Calculated properties

binary-encounter-Bethe (BEB) theory on G0W0 levels//ωB97X-D3(BJ) gives gaseous GeCl2Br2 (name: dibromodichlorogermane) (remark: not checked against measurements) an electron-impact ionization rate constant (Maxwellian EEDF, Te = 2 eV) of 3.5e-16 m³/s, an electron-impact ionization rate constant (Maxwellian EEDF, Te = 3 eV) of 3.5e-15 m³/s, an electron-impact ionization rate constant (Maxwellian EEDF, Te = 5 eV) of 2.5e-14 m³/s and an electron-impact ionization rate constant (Maxwellian EEDF, Te = 10 eV) of 1.3e-13 m³/s.
binary-encounter-Bethe (BEB) theory on G0W0 levels//ωB97X-D3(BJ) gives gaseous Sb(SiH3)2 (name: bis(silyl)antimony) (remark: not checked against measurements) an electron-impact ionization rate constant (Maxwellian EEDF, Te = 2 eV) of 8.5e-16 m³/s, an electron-impact ionization rate constant (Maxwellian EEDF, Te = 3 eV) of 5.7e-15 m³/s, an electron-impact ionization rate constant (Maxwellian EEDF, Te = 5 eV) of 3.1e-14 m³/s and an electron-impact ionization rate constant (Maxwellian EEDF, Te = 10 eV) of 1.3e-13 m³/s.
binary-encounter-Bethe (BEB) theory on G0W0 levels//ωB97X-D3(BJ) predicts that gaseous SbF4 (name: antimony tetrafluoride) (remark: not checked against measurements) has an electron-impact ionization rate constant (Maxwellian EEDF, Te = 2 eV) of 2.9e-17 m³/s, an electron-impact ionization rate constant (Maxwellian EEDF, Te = 3 eV) of 4.3e-16 m³/s, an electron-impact ionization rate constant (Maxwellian EEDF, Te = 5 eV) of 4.6e-15 m³/s and an electron-impact ionization rate constant (Maxwellian EEDF, Te = 10 eV) of 3.5e-14 m³/s.
binary-encounter-Bethe (BEB) theory on G0W0 levels//ωB97X-D3(BJ) gives gaseous BMe(OiPr) (name: isopropoxo(methyl)boron) (remark: not checked against measurements) an electron-impact ionization rate constant (Maxwellian EEDF, Te = 2 eV) of 4.8e-16 m³/s, an electron-impact ionization rate constant (Maxwellian EEDF, Te = 3 eV) of 3.2e-15 m³/s, an electron-impact ionization rate constant (Maxwellian EEDF, Te = 5 eV) of 2e-14 m³/s and an electron-impact ionization rate constant (Maxwellian EEDF, Te = 10 eV) of 1e-13 m³/s.